DFT results

Formula & System & Theory & Remark & Result \\
\hline
the aqueous cleavage of the Si-O bond of Si(NH2)(OH)2-OSiH3 (a cluster model of silicon oxynitride) by water (helped by H3PO4) & 3 further explicit waters, etchant at 1 mol/L, associative path & LC-ωPBE-D3(BJ)/SMD//B3LYP-D4 & this method missed its lab check; no saddle was found, so a constrained structure stands in for it & Gibbs free energy of TS3 (Si-O bond cleavage and H transfer) relative to the separated reactants at 25 °C 31.8 kJ mol⁻¹ \\
the aqueous cleavage of the B-O bond of B(OH)F-OSi(OH)3 (a cluster model of borosilicate glass) by HF with H3PO4 & 3 further explicit waters, etchant at 1 mol/L, its parts already together, associative path & PBE0-D3(BJ)/SMD//B3LYP-D4 & this method missed its lab check; no saddle was found, so a constrained structure stands in for it & ΔG‡(TS3) relative to separated reactants (B–O scission + 2 H transfers, 25 °C) 25.8 kJ mol⁻¹ \\
H₂O₂-induced oxidation in water of the Ga–P linkage in a GaCl₂(H₂O)–PH₂ cluster representing GaP & 3 further explicit waters, etchant at 1 mol/L, multistep oxidation & ωB97M-V/C-PCM//B3LYP-D4 & this method missed its lab check; probably too high, as this functional overestimates saddles with a long O-O bond; includes the metal's uptake of water; the metal may hold too few waters & Gibbs energy of the third transition state relative to the separated reactants (P-O forming, Ga-P breaking, O-O breaking and H transfer, 25 °C) 88.9 kJ mol⁻¹ \\
Si-C oxidation in Si(OH)F₂-CH₂SiH₃ (SiC or SiCO cluster model) by H₂O₂ with F⁻, aqueous & 3 further explicit waters, etchant at 1 mol/L, its parts already together, multistep oxidation & ωB97M-V/C-PCM//B3LYP-D4 & this method missed its lab check; probably too high, as this functional overestimates saddles with a long O-O bond & Gibbs energy of the third transition state relative to the separated reactants (C-O forms, Si-C breaks, O-O breaks and H transfer, 25 °C) 122.0 kJ/mol \\
reaction of H₃PO₄ with Ge(OH)₃–OGe(OH)₃ (model compound for GeO₂) that cleaves the Ge–O linkage in aqueous solution & 6 further explicit waters, etchant at 1 mol/L, associative path & r2SCAN-D4/SMD//B3LYP-D4 & this method missed its lab check; no saddle was found, so a constrained structure stands in for it & Gibbs energy ΔG of the Ge–O bond-breaking transition state TS3 at 25 °C referenced to infinitely separated reactants 27.4 kJ mol⁻¹ \\
reaction of HCl with Al(OH)₂(H₂O)–PH₂ (model compound for AlP) that cleaves the Al–P linkage in aqueous solution & 3 further explicit waters, etchant at 1 mol/L, its parts already together, a path on which the metal first binds the new group & r2SCAN-D4/SMD//B3LYP-D4 & this method missed its lab check; in ωB97M-V/SMD it lies below a neighboring minimum, so is no barrier from that side; includes the metal's uptake of water; the metal may hold too few waters & Gibbs energy ΔG of the Al–P bond-breaking transition state TS3 at 25 °C referenced to infinitely separated reactants -68.9 kJ mol⁻¹ \\
hydrated HF₂⁻ cleaving the Ge-Ge bond of Ge(OGeH₃)₂(GeH₃)-GeH₃, a cluster model of Ge under its native oxide & 3 further explicit waters, etchant at 1 mol/L, direct path with no adduct & r2SCAN-D4/SMD//B3LYP-D4 & this method missed its lab check; in ωB97M-V/SMD it lies below a neighboring minimum, so is no barrier from that side & free energy of the H-transfer transition state TS3 relative to the isolated reactants at 25 °C 88.4 kJ mol⁻¹ \\
aqueous reaction Si(OH)₃-OH + H₂PO₄⁻ (Si–O bond scission) & 3 further explicit waters, etchant at 1 mol/L, associative path & r2SCAN-D4/SMD//B3LYP-D4 & this method missed its lab check & Gibbs energy ΔG of the Si–O bond-breaking transition state TS3 at 25 °C referenced to infinitely separated reactants 49.4 kJ mol⁻¹ \\